DFT results

* β-silicon nitride in P6<sub>3</sub>/m, Ti<sub>Si</sub>-Mg<sub>Si</sub> pair, -1 charge state, S = 1/2, symmetry close to C1: r2SCAN on HSE06 geometries total magnesium spin population 0.00 electrons, total nitrogen spin population 1.00 electrons, total silicon spin population 0.00 electrons, total titanium spin population 0.00 electrons